First-principles data

| Crystal | System | Method | Remark | Result |
|---|---|---|---|---|
| antipolar Pbca ZrO2 (010) slab in vacuum (6 cation layers) | indexed on a 10.1 × 5.3 × 5.1 Å cell, with 2 H2O taken up on each face per 51 Å² cell | PBEsol on r2SCAN+rVV10 geometries | not checked against measurements; sensitive to the arrangement of H | magnitude of the difference between its faces' vacuum levels 0.00 eV |
| unsupported 6-cation-layer HfO2 (001) slab cleaved from the monoclinic P21/c phase | with 3 H2O taken up on each face per 26 Å² cell | r2SCAN+rVV10 | not checked against measurements; some molecules are loosely bound and turn easily; sensitive to the arrangement of H | magnitude of the difference between its faces' vacuum levels 0.00 eV; change in ionisation energy from the bare film (from the bulk band edge, mean of both faces) -0.77 eV |
| antipolar Pbca Hf0.5Zr0.5O2 (001) slab in vacuum (6 cation layers) | indexed on a 10.0 × 5.2 × 5.1 Å cell, Hf and Zr in alternate planes, with 5 H2O taken up on each face per 53 Å² cell | r2SCAN on r2SCAN+rVV10 geometries | not checked against measurements; some molecules are loosely bound and turn easily; sensitive to the arrangement of H | magnitude of the difference between its faces' vacuum levels 0.01 eV |
| a free-standing (010) film of 10 cation layers cut from β (C2/m) Ga2O3 | indexed on a 12.2 × 3.0 × 5.8 Å cell, with 3 × (O replaced by NH) on each face per 69 Å² cell | r2SCAN on r2SCAN+rVV10 geometries | not checked against measurements; sensitive to the arrangement of H | magnitude of the difference between its faces' vacuum levels 0.00 eV |
| a free-standing (110) film of 8 cation layers cut from cubic (fluorite, Fm-3m) CeO2 | with 2 H2O taken up on each face per 42 Å² cell | PBEsol on r2SCAN+rVV10 geometries | not checked against measurements; sensitive to the arrangement of H | magnitude of the difference between its faces' vacuum levels 0.00 eV |
| a free-standing (100) film of 6 cation layers cut from brookite (Pbca) TiO2 | indexed on a 9.2 × 5.4 × 5.1 Å cell, with 1 NH3 taken up on each face per 28 Å² cell | r2SCAN+rVV10 | not checked against measurements; sensitive to the arrangement of H | magnitude of the difference between its faces' vacuum levels 0.00 eV; change in ionisation energy from the bare film (from the bulk band edge, mean of both faces) -1.89 eV |